Simulation summary

compound & case & method & remark & ΔE_TS relative to the clean surface (gas-phase reference for both) [eV] \\
\hline
reaction Ir(EtCp)(cod)* → Ir(EtCp)* + cod* on Ir(111) precovered with 1.2 (EtCp) per nm² & 1.61 nm² cell, cod: 1,5-cyclooctadiene & r2SCAN+rVV10//rev-vdW-DF2 & the same calculation in rev-vdW-DF2 missed its lab check on clean surfaces' barriers; a lower path, on which other bonds change too, may exist; DFT didn't follow the whole path; it binds differently on the clean surface; the clean surface's value is doubtful & 0.57 \\